* HfO2 (Pca21, no. 29), N_O–H_i pair, charge +1, spin 1/2, on the O site with 3 Hf at a mean 2.10 Å, about C1 symmetry, nucleus: Hf with 6 O at 2.05 to 2.20 Å, 1 N at 2.13 Å and 1 H at 2.56 Å, 2.13 Å from the atom with the most spin: DD-PBE0 on HSE06 geometries (remark: this charge is never the stable one; the electron may be partly the host's own; the isotropic part lacks core polarization) ¹⁷⁷Hf Fermi contact hyperfine interaction -16.9 MHz, axial part (A∥ − A_iso)/2 of the ¹⁷⁷Hf hyperfine tensor 1.52 MHz
* bare Si0.5Ge0.5(100), with buckled dimers (p(2×2)), Cl atom (bonded to Si of the surface) of reacted BCl3 (split into BCl2 (on Ge) and Cl (on Si)), coverage 0.82 per nm²: PBEsol ΔSCF on r2SCAN+rVV10 geometries (remark: its lab check passed, but had no case like this; one random arrangement of the alloy; other products may be lower) Cl 2p3/2 core-level binding energy (CLBE, from the surface's pre-adsorption vacuum level, aligned to one measured peak) 203.82 eV
* Si2H6* + I* → SiH3SiH2* + HI* on Mo(110) predosed to 5.3 I per nm², surface cell area 1.12 nm²: r2SCAN+rVV10//rev-vdW-DF2 (remark: not checked against measurements; an adsorbed state may be short-lived; only a state on top of the layer, and a chemisorbed one may have been missed; it may split as it lands; the layer rearranges into a higher form than its reference, and a lower one may exist; an adsorbate has partly split) reaction energy relative to isolated adsorbed species, without coadsorbate interactions -0.50 eV
* MgO, N_O–V_Mg pair, charge -1, spin 1, about C2v symmetry, nucleus: O with 5 Mg at 1.99 to 2.06 Å, 3.05 Å from the atom with the most spin, mean of 4 alike: HSE06 principal component of A(¹⁷O) with the smallest absolute value -0.09 MHz, intermediate-magnitude principal value of the ¹⁷O hyperfine tensor -0.11 MHz, ¹⁷O A-tensor eigenvalue of largest magnitude -7.13 MHz, core-polarisation term of the isotropic ¹⁷O HFCC 1.72 MHz
* β-phase Si3N4 (0001) surface with areal densities of 6.0 NH2/nm² and 6.0 NH/nm², gain peak (mostly the N-H stretch of hydrogen-bonded NH2 bonded to Si; the higher in wavenumber of 2 such) in the infrared difference spectrum (after less before, reacting groups only, field normal to the surface, 20 cm-1 line width) of the step N-Hf(NH2)(NMe2)2* + NH3 → N-Hf(NH2)2(NMe2)* + HNMe2 (earlier: Hf(NMe2)4 binds at N-H and loses NMe2 as HNMe2, then NH3 replaces the grafted group's NMe2 with NH2, releasing HNMe2), cell area 1.5 nm²: r2SCAN+rVV10 (remark: such values missed their lab check in r2SCAN+rVV10; the product may have lower forms) band position (harmonic approximation) 3545 cm^-1
* β-Ga2O3, Be_Ga–Hf_Ga pair, defect charge 0, Ga sites with CN = 6 (host Ga–O 1.94–2.08 Å) and CN = 4 (host Ga–O 1.84–1.87 Å): r2SCAN (remark: such values missed their lab check, which had only other elements) gallium 2p initial-state core-level shift (CLS) in binding energy with respect to the pristine crystal, for the one atom with the lower value among 2 inequivalent types 2.7 Å from the center of the defect 0.06 eV, Ga 2p BE(defective) − BE(pristine), initial state only, single atom, higher-valued of 2 kinds of site at 2.7 Å from the defect centre 0.16 eV, gallium 2p initial-state core-level shift (CLS) in binding energy with respect to the pristine crystal, for the one atom with the lower value among 2 inequivalent types 3.9 Å from the center of the defect -0.15 eV, Ga 2p BE(defective) − BE(pristine), initial state only, single atom, higher-valued of 2 kinds of site at 3.9 Å from the defect centre 0.17 eV, initial-state shift in Ga 2p core-electron binding energy (ΔCEBE) from its perfect-crystal value, for a single atom 4.1 Å from the defect center -0.11 eV, initial-state EB(defective) − EB(pristine) for Ga 2p, averaged over 2 atoms 4.2 Å from the defect center 0.16 eV
* reaction NH3* + Br* → NH2* + HBr* on Al-terminated D023-ZrAl3(110): rev-vdW-DF2 breaking N-H bond distance at the TS 1.69 Å, H-Br separation at the saddle point for the nascent bond 1.55 Å, ν_imag of the transition state (magnitude, slab frozen) 351 cm^-1, total net Bader charge of the adsorbed species in the TS geometry -0.85 e, ZPVE correction to the forward barrier height -0.16 eV
* the gas-phase ligand exchange MoF5 + SiCl4 → MoClF4 + SiCl3F: ωB97M-V//ωB97X-D3(BJ) Eckart tunneling coefficient of the highest-lying transition state at 100 °C 1, Eckart tunneling coefficient of the highest-lying transition state at 200 °C 1, Eckart tunneling coefficient of the highest-lying transition state at 300 °C 1, Eckart tunneling coefficient of the highest-lying transition state at 400 °C 1
* amorphous gallium-zinc oxide (1:1 Ga:Zn), O atom (bonded to 1 Ga and 3 Zn at 1.88 to 2.27 Å), pristine structure from quench run 5: r2SCAN (remark: such values missed their lab check; a learned potential made the glass) electric quadrupole coupling constant C_Q of the O-17 nucleus -3.76 MHz, quadrupole asymmetry parameter η 0.17
* Cu2Al3 (P-3m1, no. 164), freestanding 0.2 nm thick membrane with (11-20) surface orientation, made, 1-atomic-layer slab: PBEsol on rescaled r2SCAN geometries (remark: this method missed its lab check on elements' work functions) work function Φ 4.39 eV
* gas-phase abstraction Ru(CH3)Cp(CO)2 + Cl → Ru(CH2)Cp(CO)2 + HCl: collision theory for hard spheres 5 Å across (remark: not checked against measurements; no saddle was found, and the real rate may be far lower) upper bound on log10(k∞/cm³ molecule⁻¹ s⁻¹) at 100 °C -9.4, upper bound on log10(k∞/cm³ molecule⁻¹ s⁻¹) at 200 °C -9.3, upper bound on log10(k∞/cm³ molecule⁻¹ s⁻¹) at 300 °C -9.3, upper bound on log10(k∞/cm³ molecule⁻¹ s⁻¹) at 400 °C -9.3
* hexagonal La2O3 (P-3m1, no. 164), Zr_La–O_i pair, charge 0, spin 1/2, about Cs symmetry, nucleus: La with 7 O at 2.33 to 2.91 Å, 5.29 Å from the atom with the most spin: PBEsol on HSE06 geometries (remark: this charge is never the stable one) spin-up minus spin-down electron count in the atom's Voronoi cell 0.000 electrons
* HfSiO4 (I41/amd), Y on Hf's site next to interstitial H, charge +1, spin 1/2, about C1 symmetry, nucleus: O with 1 Si at 1.66 Å and 2 Hf at 2.20 to 2.26 Å, 2.43 Å from the atom with the most spin: DD-PBE0 on HSE06 geometries ¹⁷O A_iso -41.2 MHz, A_dip(¹⁷O) (A∥ = A_iso + 2A_dip) -47.7 MHz, CQ(¹⁷O) 3.81 MHz, spin-up minus spin-down electron count in the atom's Voronoi cell 0.286 electrons
* bixbyite In2O3 (Ia-3, no. 206), N_O–Zn_In pair, ground-state configuration in each charge state: DD-r2SCAN (remark: the supercell may bias an open shell's anisotropy; not checked against measurements) lowest (most negative or least positive) strain derivative of the formation energy among defect orientations, (001) biaxial tension, charge state +3, Fermi level at the valence band maximum -162 meV/%, biaxial strain coefficient of the defect formation energy ((001) plane, tensile positive), highest value over all orientations, charge state +3, Fermi energy at the valence-band edge -40 meV/%, strain sensitivity of the defect formation energy under [110] uniaxial tensile stress, signed minimum over orientations (q = +3, Fermi level at VBM) -75 meV/%, upper limit over orientations of the formation energy vs. tensile strain slope, uniaxial stress along [110], charge +3, Fermi energy at the valence band edge 13 meV/%
* 4H-SiC(0001) with a monolayer of OH (one on each top Si site), C atom (bonded to 3 H and N; one of 8 alike) of intact adsorbed Zr(NMe2)4, adsorbed at a surface density of 1.02 × 10¹⁴ per cm²: HSE06 ΔSCF on r2SCAN+rVV10 geometries (remark: not checked against measurements; an idealized termination; at best metastable, as a reacted form is lower) core-electron binding-energy shift, C 1s, relative to C bonded to 3 H and N in Zr(NMe2)4 gas, averaged over 8 such sites -0.61 eV
* AlN, point defect As_Al, total magnetization (μB): 1 for q = -1, 0 for q = -2: r2SCAN (remark: one charge is never the lowest (negative U); such barriers missed their lab check, and real ones can be far lower) ΔEb for electron capture, q = -1 (classical, from potential energy curves along the configuration coordinate) 0.00 eV, Marcus electron-capture barrier, q = -1 0.00 eV, Marcus activation energy for hole capture by the defect in charge state -2 2.49 eV
* single Hf adatom on clean GaN(10-10): HSE06//r2SCAN+rVV10 (remark: the same calculation in r2SCAN+rVV10 missed its lab check on barriers; the adatom is metastable, as it's lower once it enters or rearranges the surface; it may sink or react before it hops) adatom migration barrier for hopping in the most favorable direction 1.408 eV
* silicon-rich hydrogenated amorphous silicon nitride (SiN:H) with 13% H (modelled as Si52N56H16), reaction Si-H + NH3 → Si-NH2 + H2 of one molecule with one Si-H bond, at one 1.49 Å bond picked for a low transition state, with the attacked Si bonded to 2 H and 2 N, and the leaving H to 1 Si, at the transition state: r2SCAN+rVV10 (remark: the glass is a bond-switching model; other bonds change too) q_Bader(attacked Si) 3.01 e, leaving H Bader charge -0.49 e, Bader effective charge of the N atom originating from the molecule -1.57 e, QTAIM charge of the transferred H atom 0.35 e
* clean (001) face of TiSi2 in the C54 structure, surface Ti atom (bonded to H and 7 Si, and to C of the adsorbate; level with the adsorbate-free surface's top heavy atom) beside intact adsorbed SiH3(NiPr2), adsorbed at a surface density of 0.64 × 10¹⁴ per cm²: RPBE ΔSCF on r2SCAN+rVV10 geometries (remark: its lab check passed, but had no case like this; the thin slab distorts; the surface is metastable, as it has a lower form; a bond of the surface opens) Ti 2p3/2 BE shift from the substrate signal 0.50 eV
* amorphous gallium-zinc oxide (1:2 Ga:Zn), Zn atom (neighbours O at 1.92, 1.96 and 2.31 Å; H at 1.62 Å; nearest metal Zn at 2.92 Å; 1.62 Å from the defect) at an O vacancy holding one H (charge -1; as H on metal; the missing O was bonded to 4 Zn; nearest metals Zn at 1.8 Å, Zn at 1.8 Å, Zn at 2.0 Å, Zn at 2.2 Å and Ga at 3.1 Å): r2SCAN ΔSCF (remark: not checked against measurements; a learned potential made the glass; it may ionize in a larger cell; metals trap two of the electrons, and in HSE06 such forms are almost never as stable as charge +1; without the cell's charged background, about 0.2 eV higher per unit of positive charge) Zn 2p core-level binding energy shift relative to the Zn average in the defect-free film 0.20 eV
* Ge(110) surface with all other sites capped by H, band of the Ge-H stretch of GeH bonded to three Ge (3 modes per cell) at the reacting site after the step BH3(g) → BH2* + H* (at two bonded surface atoms (bare Ge and bare Ge)), cell area 1.4 nm²: rev-vdW-DF2 (remark: not checked against measurements; the product may have lower forms) IR intensity per cell with the field normal to the surface 28 km/mol
* amorphous InGaZnO4, O atom (bonded to 2 In, 1 Ga and 1 Zn; 3.19 Å from the defect) at an O vacancy with one H 3.5 Å away (charge -1; as H on metal; the missing O was bonded to 3 In and 1 Zn; the metals nearest to the vacant site are Zn at 1.5 Å, Zn at 1.7 Å, Zn at 1.8 Å, Zn at 2.4 Å and Zn at 3.2 Å): LAK on r2SCAN geometries (remark: such values missed their lab check; a learned potential made the glass; metals trap two of the electrons, and in HSE06 such forms are almost never as stable as charge +1; includes a lasting rearrangement of the glass) electric quadrupole coupling constant C_Q of the O-17 nucleus -2.79 MHz
* SiHCl3 adsorbed on Si-terminated PtSi(011) (axes b < a < c) precovered with 3.8 CH2CHCH2 per nm², surface cell area 1.58 nm²: RPBE//rev-vdW-DF2 (remark: the same calculation in rev-vdW-DF2 missed its lab check on clean surfaces) E_ads (negative if bound) 0.30 eV, adsorption energy relative to that on the clean surface (positive = destabilized) 0.08 eV
* cubic SrTiO3 (Pm-3m), Ir on Ti's site: r2SCAN with HSE06 band edges (remark: a charge may not be stable) ZPL of the conduction-band-to-defect transition (initial charge state +2) 1.70 eV, Franck-Condon shift dFC for capture of an electron by a center of charge +2 0.67 eV, mean phonon energy ħω for electron capture at q = +2 78 meV, S (Huang–Rhys, lower bound) for e⁻ capture at q = +2 8.5, configuration-coordinate crossing-point barrier for electron capture by the +2 charge state 0.41 eV, emission FWHM at 300 K for electron capture in charge state +2 0.56 eV